Computed values

Formula & Symmetry & System & Theory & Remark & Formation energy [eV] \\
\hline
Nb$_2$W$_2$S$_3$Se$_5$ & #156 & neutral missing Nb atom (next to 6 Se), 36-atom cell, from the pure elements & PBE+D3(BJ) & - & 4.40 \\
L10 PdPt & P4/mmm & neutral O interstitial, 32-atom cell, Pt-rich & DFT (r2SCAN) & - & 1.16 \\
Cd$_2$HgZnS$_4$ & #156 & neutral Cd-on-Zn antisite defect, 32-atom cell, from the pure elements & RPBE & - & 0.14 \\
Ge$_3$C & #115 & neutral missing Ge atom (next to 2 C and 2 Ge), 32-atom cell, Ge-rich & RPBE & doubtful: it includes the strain energy of another functional's geometry & 0.48 \\
MgZnO$_2$ & #12 & neutral Mg-on-Zn antisite defect, 32-atom cell, from the pure elements & AM05 & doubtful: it includes the strain energy of another functional's geometry & -2.66 \\
SnSi$_{13}$ & #146 & neutral missing Si atom (site 1 of 5), 42-atom cell, Si-rich & rVV10 & doubtful: it includes the strain energy of another functional's geometry & 2.53 \\
Ge$_2$Si$_3$C$_3$Sn$_2$ & #156 & neutral Li at an interstitial site, 30-atom cell, from the pure elements & DFT-PBEsol & - & 0.51 \\
fcc copper & - & neutral H at an interstitial site, 27-atom cell, from the pure elements & DFT (r2SCAN) & - & 0.49 \\
spinel Sn3N4 & Fd-3m & neutral N vacancy, 28-atom cell, Sn-rich & PBE+D3 & doubtful: it includes the strain energy of another functional's geometry & 1.47 \\
Mg$_2$ZnO$_3$ & #164 & neutral missing O atom (next to 6 Mg), 24-atom cell, from the pure elements & SevenNet-0 (machine-learned potential) & - & 7.52 \\
SnSi$_5$ & #119 & neutral missing Sn atom, 30-atom cell, Si-rich & RPBE & doubtful: it includes the strain energy of another functional's geometry & 1.70 \\
Ge & P-3m1 & neutral H interstitial, 36-atom cell, from the pure elements & SevenNet-l3i5 (machine-learned potential) & - & 0.82 \\
Pb$_2$TeO$_5$ & #15 & neutral Te-on-Pb antisite defect, 32-atom cell, from the pure elements & DFT-PBEsol & - & 2.14 \\
In$_5$AlN$_6$ & #156 & neutral missing In atom (site 3 of 5), 36-atom cell, from the pure elements & DFT-PBEsol & - & 6.32 \\
PaN (protactinium mononitride) & #225 & neutral missing N atom, 32-atom cell, Pa-rich & DFT (r2SCAN) & - & 1.24 \\
Ge$_2$BiSbS$_5$ & #160 & neutral Sb-on-Bi antisite defect, 36-atom cell, from the pure elements & LAK & doubtful: it includes the strain energy of another functional's geometry & 0.08 \\
antiperovskite Sr3PbO & Pm-3m & neutral O vacancy, 40-atom cell, from the pure elements & DFT-PBEsol & doubtful & 6.59 \\
fluorite-type PtGa2 & Fm-3m & neutral Ga vacancy, 24-atom cell, Pt-rich & revPBE & doubtful: it includes the strain energy of another functional's geometry & 0.26 \\
MgZn$_2$O$_3$ & #146 & neutral missing O atom (site 1 of 4), 24-atom cell, from the pure elements & DFT (r2SCAN) & - & 4.77 \\
SnGeO4 & P-3m1 & neutral H interstitial, 24-atom cell, from the pure elements & DFT (LDA) & doubtful: it includes the strain energy of another functional's geometry & -0.80 \\
Mg2CdZnO4 & Pmm2 & neutral O vacancy (site 1 of 4), 32-atom cell, from the pure elements & DFT (r2SCAN) & - & 5.08 \\
ZrSnTe$_4$ & #10 & neutral Sn interstitial, 24-atom cell, from the pure elements & PET-OMAD-S (machine-learned potential) & doubtful: it includes the strain energy of another functional's geometry & -0.34 \\
CdZn3Sn2O8 & Imm2 & neutral Cd-on-Sn antisite, 28-atom cell, from the pure elements & DFT-PBEsol & - & 4.71 \\
La$_2$Si$_3$O$_9$ & #176 & neutral missing O atom (2-fold site), 28-atom cell, from the pure elements & SevenNet-0+D3(BJ) (machine-learned potential) & - & 5.45 \\
PtNiTe$_2$ & #160 & neutral missing Ni atom, 28-atom cell, from the pure elements & MACE-MPA-0 (machine-learned potential) & doubtful: it includes the strain energy of another functional's geometry & 0.35 \\
Mo$_2$S$_3$Se & #156 & neutral missing Se atom, 24-atom cell, from the pure elements & PBE+D3(BJ) & - & 2.74 \\
TaS$_2$ (tantalum disulphide) & - & neutral missing Ta atom in a sheet, 36-atom cell, Ta-rich & DFT (r2SCAN) & doubtful & 3.27 \\
WCrSi4 & C2/m & neutral Cr vacancy, 36-atom cell, from the pure elements & DFT-PBEsol & - & 3.19 \\
Zr2CSi & Pmc21 & neutral Si interstitial, 32-atom cell, from the pure elements & PW91 & doubtful: it includes the strain energy of another functional's geometry & 2.79 \\
HfZr$_2$N$_3$ & #164 & neutral missing N atom (next to 6 Zr), 24-atom cell, from the pure elements & PET-MAD-S 1.6 (machine-learned potential) & - & 2.99 \\
In$_4$GaAs$_2$Sb$_3$ & #8 & neutral missing In atom (site 4 of 4), 30-atom cell, from the pure elements & r2SCAN+rVV10 & doubtful: it includes the strain energy of another functional's geometry & 2.44 \\
TiNbAl$_6$ & #12 & neutral missing Al atom (next to 8 Al, 1 Nb and 3 Ti), 24-atom cell, from the pure elements & DFT-PBEsol & - & 2.80 \\